CsRbI2 (cesium rubidium iodide) (P4/mmm, #123) was studied in DFT-PBEsol, where its bulk modulus equals 10 GPa. LaIrSi3 (lanthanum iridium silicide) (I4mm, #107) was studied in DFT-PBEsol, where its bulk modulus equals 134 GPa.